First-principles data

NaPd6Zn2 in P42/mnm, #136 by r2SCAN meta-GGA → net magnetic moment μ 0.00 μB/atom
CuHg2BSe4 in I-4, interstitial Ga by a hydrogen-like model (on r2SCAN's band mass) (remark: a hydrogen-like estimate) → depth of the defect donor level from the conduction band edge (HSE06 hybrid functional) 0.00 eV
Ga8As7P in F-43m by r2SCAN meta-GGA → ion-clamped dielectric constant (r²SCAN) 11.26 [experiment: GaP0.125As0.875 (alloy, F-43m): electronic permittivity = 10.46 (single crystal, 300 K, infrared optical measurement)]
Ag2ZnSiTe4 in I-4 by HSE06 hybrid DFT → formation energy per atom -0.30 eV atom⁻¹